Simulation summary

Mo self-diffusion along the Σ19 (116)[1-10] symmetric tilt grain boundary in bcc Mo | r²SCAN (remark: this method missed its lab check) | formation energy of the Mo vacancy 1.06 eV | formation energy of the Mo self-interstitial 0.41 eV